First-principles data

crystal & system & theory & remark & reaction energy of filling the O vacancy (negative if favourable) (from ½N2, charge 0 when empty and -1 when filled, Fermi level at the conduction band minimum) [eV] & reaction energy of filling the O vacancy (negative if favourable) (from ½N2, charge +2 when empty and -1 when filled, Fermi level at the conduction band minimum) [eV] \\
\hline
N on O's site in amorphous InGaZnO4 (cooled at 270 K/ps) & at an O site originally bonded to Ga at 1.84 Å, Zn at 1.98 Å, Zn at 2.15 Å, In at 2.20 Å & HISS & a learned potential made the glass; not checked against measurements, and a related check on crystals missed; one site in one model & -0.82 & -2.50 \\